DFT results

According to r²SCAN+rVV10, bare m-HfO<sub>2</sub>(001) with adsorbed TiCl<sub>4</sub> (molecular adsorption, coverage 0.95 nm⁻²) (remark: the surface is metastable, as it has a lower form; at best metastable, as a reacted form is lower in r2SCAN+rVV10) has a shortest Cl-Hf bond length between adsorbate and surface of 2.64 Å, a shortest Ti-O bond length between adsorbate and surface of 1.75 Å and a largest change in Ti–Cl bond distance upon adsorption of 0.342 Å.